DFT results

crystal, system, theory, remark, result
[VOF(OH)(H2O)3]⁺ dissolved in water, "distorted octahedral, singlet", ωB97M-V/SMD//B3LYP-D4 with no outer waters, -, ε_HOMO -12.195 eV; lowest unoccupied MO energy (orbital may be spatially diffuse) -1.416 eV; solvation energy from a continuum solvent model -392.2 kJ mol⁻¹; electric dipole moment μ (centre-of-mass origin) 14.07 D
perovskite SrTiO3 with 6 Zr for Ti in 8 formula units, "one quasi-random cell, stress-free, space group P21, pseudocubic axes a ≤ b ≤ c", r2SCAN+rVV10, not checked against measurements, a-axis lattice constant 4.049 angstrom; unit-cell dimension b 4.053 angstrom; c-axis length 4.062 angstrom; V per formula unit 66.65 Å^3; mean bridging-anion bond angle between neighbouring octahedra 159.1 degrees
transition state of the gas-phase reaction Al(CH3CH(CH3)O)(CH3)2 + HOSiH2OSiH2OH → Al(OSiH2OSiH2OH)(CH3)2 + CH3CH(CH3)OH, singlet path; path: proton relay through the neighboring OH; second reactant: a molecular model of a pair of neighbouring silanols; surface modeled: silica, ωB97X-D3(BJ), -, r_Al–O (breaking bond) 1.85 angstrom; bond order (Mayer) of the Al–O bond undergoing cleavage 0.69; H-O distance (shorter breaking bond) 1.09 Å; H-O Mayer bond order (shorter breaking bond) 0.63; H-O distance (longer breaking bond) 1.24 Å; H-O Mayer bond order (longer breaking bond) 0.47
splitting of Si(CH3)3* into co-products Si(CH3)2* and CH3* on the (110) face of tungsten, -, r2SCAN+rVV10//rev-vdW-DF2, not checked against measurements, ΔrE for separately adsorbed species -0.62 eV
SF6 adsorbed on bare TiN(100), "coverage 0.86 per nm², reacted: split into SF2 (unbound) and 4 × F (on Ti), 4 S-F bonds opened", r2SCAN+rVV10, this method missed its lab check, reactive adsorption energy from the gas (negative if exothermic) -8.02 eV
"Mg and Ge co-doped wurtzite GaN (8.33% and 8.33% of cation sites, respectively)", "stress-free, one quasi-random Ga40Mg4Ge4N48 cell", DFT-HSE06, not checked against measurements, ε⊥(0) relative to c at fixed strain 9.34; static k value along c at fixed strain 10.40
gaseous butyrolactone, name: γ-butyrolactone, binary-encounter-Bethe (BEB) theory on Hartree-Fock orbitals with an ωB97M-V threshold, -, σ_max (total electron-impact ionization) 10.9 Å²
4H-carborundum, "nearest-neighbor P_C–N_C pair, 4H polytype, charge 0, on the C site with 4 Si at 1.89 Å and the C site with 4 Si at 1.88 to 1.90 Å, atom: P with 4 Si at 2.15 to 2.29 Å, part of the defect", PBEsol ΔSCF on r2SCAN geometries, "such values missed their lab check, which had only other elements", ΔEB(P 2p) relative to P_Si (q = +1) -3.49 eV